## Y4PtZn2Al (R-3m), (11-20) surface, 5.0 Å film
r²SCAN+SOC results
density of states within about 0.2 eV of the Fermi level: 0.970 states/eV per atom

## HfZrMoIr (F-43m), neutral Mo_Hf, cell size N_atoms = 32
r²SCAN+SOC results
density of states within about 0.4 eV of the Fermi level: 0.667 states/eV per atom

## In4Al3As6Sb (Cm)
hybrid DFT (HSE06) results
calculated widest gap near the Fermi level: 0.837 eV
calculated gap between filled and empty levels: 0.837 eV

## In2GaAlTe4 (C2), (100) surface, 17.6 Å film
HISS results
remark: doubtful: it includes the strain energy of another functional's geometry
surface energy: 0.2 J/m²

## FeCo3Ge(001) slab (Cmcm), film thickness 4.0 Å
PET-OMat-S (machine-learned potential) results
surface energy: 1.7 J/m²

## CaAg2GaS4 (I-42m), P_S, 1 out of 16
DFT (r2SCAN) results
density of states within about 0.4 eV of the Fermi level: 0.251 states/eV per atom

## epsilon-Fe2N-type W2C(11-20) slab, film thickness 5.2 Å
hybrid DFT (HSE06) results
density of states within about 0.2 eV of the Fermi level: 0.300 states/eV per atom

## SrAg3Se3 (R-3), neutral B_i, 28-atom cell, chemical potentials of the pure elements
DFT (PBEsol) results
formation energy: 0.2 eV

## CaTi2Ir3 (P4/mmm)
mBEEF results
remark: doubtful: it includes the strain energy of another functional's geometry
formation energy: -0.7 eV per atom

## In3Ga2AlAs6 (C2), Cd substituting for In (site 1 of 2), 16.7% Cd
DFT (LDA) results
calculated gap between filled and empty levels: 0.000 eV

## Hf2Zr4S3 (P-1)
DFT (r2SCAN) results
density of states within about 0.4 eV of the Fermi level: 0.369 states/eV per atom
shear modulus (Hill average): 57.96 GPa
Young's modulus (Hill average): 151.6 GPa
energy of mixing from Zr2S and Hf2S in the P-3m1 structure: 2.110 meV/atom
Poisson's ratio (Hill average): 0.308
longitudinal speed of sound in a polycrystal: 5.255 km/s

## Nb2V2C3(110) slab (C2/m), film thickness 8.7 Å
DFT (PBEsol) results
work function: 3.2 eV

## ordered In0.4Ga0.6As0.2Sb0.8(11-20) slab (R3m), film thickness 8.8 Å
DFT (r2SCAN) results
calculated band gap: 1.0 eV

## Ga3BP4 (Pmm2)
r²SCANh results
calculated band gap: 1.7 eV

## YPd3Au4 (Immm), (100) surface, 7.9 Å film
DFT (r2SCAN) results
work function: 4.5 eV

## ZnAl3 (C2/m), Ga_Zn, 1 out of 9
DFT (r2SCAN) results
substitution energy: 0.1 eV